DFT results

PBEsol on HSE06 geometries predicts that the sulfur-copper pair (S(O)–Cuᵢ) in monoclinic HfO₂ (charge 0, spin 1/2, on the O site with 3 Hf at a mean 2.08 Å, about C1 symmetry, nucleus: Hf with 7 O at 2.08 to 2.28 Å and 1 Cu at 2.65 Å, 2.65 Å from the atom with the most spin) (remark: hardly checked against measurements for such a metal; this charge is never the stable one; the orbital term is left out, and may be large; the isotropic part lacks core polarization) has an isotropic ¹⁷⁷Hf hyperfine coupling a of 26.7 MHz and an axial ¹⁷⁷Hf hyperfine coupling b (A∥ = a + 2b) of 7.92 MHz.